Calculated properties

HSE12s gives the Sc-Pt-Ag compound ScPt2Ag in No. 123 a computed band gap of 0.0 eV.
PBEsol gives CuGa4MnSe8 in R3m (+4.5% biaxial strain in the (0001) plane) a magnetic moment of 0.3 μB per atom.
HSE12s+SOC predicts that nickel thallium phosphide (Ni5TlP) in No. 123 has a computed band gap of 0.0 eV.
PET-OMat-S (machine-learned potential) gives HgZn3SSe3 in No. 8 (+2.4% (001) biaxial strain) an energy relative to the unstrained cell of 6.819 meV/atom and a mean in-plane stress, positive in tension of 1.842 GPa.